Simulation summary

| compound | symmetry | theory | result |
|---|---|---|---|
| tetragonal Ta₂MoCr | P4/mmm | r2SCAN meta-GGA | average Ta Bader charge 0.44 e; average Mo Bader charge -0.62 e; average Cr Bader charge -0.25 e |
| Na2YPaTe4 | P2/m | r2SCAN+rVV10 | maximum spin moment within an atomic sphere 1.43 Bohr magnetons |
| monoclinic Ba₄AgInSe₆ | P2₁/c | r2SCAN+rVV10 | hull distance 0.0 meV per atom; cohesive energy 4.38 eV per atom; D_calc 5.58 g/cm3 |
| orthorhombic NiCu | Pnma | r2SCAN meta-GGA | relative change in magnetic moment per unit volumetric strain, (dM/M)/(dV/V) 3.37; hydrostatic bulk modulus 184 GPa |
| orthorhombic YAgO₃ | Pbcm | r2SCAN shifted to the HSE06 gap | refractive index at 589 nm for light polarized along a 2.34; real part of the refractive index for E ∥ b at 589 nm 2.58; refractive index at 589 nm for light polarized along c 2.87 |
| Ni5AlAs2 | Immm | r2SCAN meta-GGA | As quadrupolar coupling magnitude 90.3 MHz; maximum arsenic nuclear quadrupole resonance (NQR) frequency 45.7 MHz |
| triclinic Sr₄MnN₄ | P1̄ | r2SCAN meta-GGA | average Bader volume of Sr 20.7 Å^3; average Bader volume of Mn 8.6 Å^3; average Bader volume of N 18.6 Å^3 |
| monoclinic Cu₅(NH₃)₄(CN)₆ | P2₁/c | r2SCAN+rVV10 | linear pressure coefficient of Eg 65.7 meV/GPa; calculated volumetric deformation potential of the energy gap -1.45 eV; calculated volume deformation potential of the minimum direct band gap -1.68 eV; hydrostatic bulk modulus 22.0 GPa |
| monoclinic BaGa₂As₂ | P2₁/c | r2SCAN+rVV10 | elastic constant C44 43.5 GPa; elastic constant C55 38.8 GPa; elastic constant C66 27.0 GPa; elastic constant C15 -22.9 GPa; elastic constant C25 10.6 GPa; elastic constant C35 -4.0 GPa |
| hexagonal Hf₆FeGa₂ | P6̄2m | r2SCAN meta-GGA | elastic constant C11 193 GPa; elastic constant C12 96.5 GPa; elastic constant C13 85.8 GPa; elastic constant C33 158 GPa; elastic constant C44 80.2 GPa |
| tetragonal Zr₄MoZn₃ | P4/mmm | r2SCAN meta-GGA | average Bader volume of Zr 16.4 Å^3; average Bader volume of Mo 22.6 Å^3; average Bader volume of Zn 20.0 Å^3 |
| tetragonal Ta₄PtSi | P4/mcc | r2SCAN meta-GGA | Re(ε) at 633 nm 7.8; ε″(633 nm) 27 |